First-principles data

We ran rev-vdW-DF2 on the reaction Ni(CH3C(CH2)CH3)Cl* → NiCl* + CH3C(CH2)CH3* on Al-terminated NiAl(100) (remark: the barrier may be too low, as DFT didn't follow the whole path) and found that its Ni-C distance in the transition state (breaking bond) is 3.56 Å, its magnitude of the transition state's imaginary frequency (rigid slab) is 115 cm-1, its net Bader charge on the adsorbate in the transition state is -3.49 e and its zero-point correction to the forward barrier is -0.04 eV.